Simulation summary

DFT-r2SCAN predicts that interstitial Cr in YAG (Y3Al5O12) (Ia-3d) has a distance from the Cr atom to its nearest neighbour, O (charge +5) of 1.64 Å, a distance from the Cr atom to its nearest neighbour, O (charge +4) of 1.76 Å, a distance from the Cr atom to its nearest neighbour, O (charge +3) of 1.82 Å, a distance from the Cr atom to its nearest neighbour, O (charge +2) of 1.88 Å and a distance from the Cr atom to its nearest neighbour, O (charge +1) of 1.91 Å.
DFT-HSE06 predicts that the point defect Cr<sub>Zr</sub> in hafnium zirconate (HfZrO<sub>4</sub>) (Cmmm) has a distance from the Cr atom to its nearest neighbour, O (charge +2) of 1.68 Å, a displacement of the Cr atom from the lattice site (charge +2) of 0.27 Å, a distance from the Cr atom to its nearest neighbour, O (charge +1) of 1.67 Å, a displacement of the Cr atom from the lattice site (charge +1) of 0.22 Å, a distance from the Cr atom to its nearest neighbour, O (charge 0) of 1.92 Å and a displacement of the Cr atom from the lattice site (charge 0) of 0.02 Å.